Compound	Case	Theory	Remark	Electric quadrupole coupling constant C_Q of the ²H nucleus [MHz]	Electric field gradient asymmetry parameter
a-InGaZnO4	H atom (neighbours Zn at 1.65 Å (which has 3 O), In at 2.16 Å (5 O), In at 2.43 Å (5 O); nearest O at 2.62 and 2.67 Å) at an O vacancy holding two H (charge +2; as one H on metal and a hydroxyl; the missing O was bonded to 3 In and 1 Zn; nearest metals Zn at 1.7 Å, In at 2.2 Å, In at 2.3 Å, In at 2.5 Å and Zn at 3.0 Å)	LAK on r2SCAN geometries	such values missed their lab check, which had only other elements; a learned potential made the glass	0.050	0.26